| crystal | functional | remark | result |
|---|---|---|---|
| a single W adatom on bare InP(110) | DFT-PBEsol | the same calculation in r2SCAN+rVV10 missed its lab check on barriers; the adatom is metastable, as it's lower once it enters or rearranges the surface; it may sink or react before it hops; it lies within the top layers, so is no ordinary adatom; assumes that the spin changes freely along the path | hopping diffusion barrier in the easiest direction 1.492 eV |
| homoepitaxial Cu adatom on Cu(110) under 3% biaxial tensile strain | DFT-PBEsol | not checked against measurements | hopping diffusion barrier in the easiest direction 0.280 eV; hopping diffusion barrier in the second easiest direction 1.288 eV; barrier for exchange with a surface atom 0.405 eV |
| single Mo adatom on one layer of pseudomorphic Cu on Co(0001) | r2SCAN+rVV10 | not checked against measurements; the added element's arrangement is assumed | hopping diffusion barrier in the easiest direction 0.022 eV |
| isolated Ru adatom on Mo(110) whose top layer contains Cr at a fraction of 1/4 | DFT-PBEsol | not checked against measurements; the added element's arrangement is assumed | hopping diffusion barrier in the easiest direction 1.118 eV; barrier for exchange with a surface atom 1.650 eV |
| single Mo adatom on monolayer MoS2 under 1.5% of biaxial tension | rev-vdW-DF2 | the same calculation in r2SCAN+rVV10 missed its lab check on barriers; the adatom is metastable, as it's lower once it enters or rearranges the surface; assumes that the spin changes freely along the path | hopping diffusion barrier in the easiest direction 0.692 eV |
| one Au adatom on Cl/Si(100)-(2×1) with Cl–Si–Si–Cl dimers | DFT-PBEsol | the same calculation in r2SCAN+rVV10 missed its lab check on barriers; it lies within the top layers, so is no ordinary adatom | hopping diffusion barrier in the easiest direction 0.293 eV; hopping diffusion barrier in the second easiest direction 0.858 eV |
| single Mo adatom on one layer of pseudomorphic Nb on Ta(110) | RPBE | not checked against measurements; the added element's arrangement is assumed | hopping diffusion barrier in the easiest direction 0.406 eV |
| adsorbed Rh monomer on TiN(111) precovered with one monolayer of O in the positions of the next N atoms | r2SCAN+rVV10 | this method missed its lab check on barriers; an idealized termination | hopping diffusion barrier in the easiest direction 0.223 eV |